Calculated properties

At the DFT-PBE level, TiMo (space group Cmmm) shows a longest distance from Ti to its first shell of neighbours of 3.178 Å. According to DFT-PBEsol, orthorhombic TiSi (space group Cmmm) (+2.25% (001) biaxial strain) has a longest distance from Ti to its first shell of neighbours of 2.805 Å and a strain normal to the (001) plane of -1.736 %. At the DFT-PBE level, Ti2TaVSi4 (space group Pmm2) (+1.5% biaxial strain in the (001) plane) shows a longest distance from Ti to its first shell of neighbours of 2.970 Å. At the DFT-r2SCAN level, monoclinic WTiRu2O8 (space group P2/m) (+0.75% uniaxial deformation along [001]) shows a longest distance from Ti to its first shell of neighbours of 2.000 Å and a mean transverse strain of -0.326 %. At the DFT-PBEsol level, monoclinic ZrTiO4 (space group Pc) (+0.75% uniaxial deformation along [100]) shows a longest distance from Ti to its first shell of neighbours of 2.069 Å and a mean transverse strain of -0.235 %. According to DFT-PBEsol, Ti2NiAl5 (space group P2) (at 16 GPa) has a longest distance from Ti to its first shell of neighbours of 2.779 Å and a change in volume of -10.73 %. According to DFT-PBEsol, monoclinic TiIrPd2Si4 (space group Pm) (+2% (001) biaxial strain) has a longest distance from Ti to its first shell of neighbours of 2.541 Å and a strain normal to the (001) plane of -2.251 %. According to DFT-PBE, ZrTi2Zn2Sn2 (space group Fmmm) (-3% biaxial strain in the (010) plane) has a longest distance from Ti to its first shell of neighbours of 2.818 Å and a strain normal to the (010) plane of 1.437 %.